{"formula": "defect chalcopyrite CdIn₂Se₄", "sg": "I4̄", "xc": "r2SCAN+rVV10", "bulk modulus [GPa]": 34}
{"formula": "Ca6AuGa5", "sg": "Cmmm", "xc": "r²SCAN", "bulk modulus [GPa]": 44}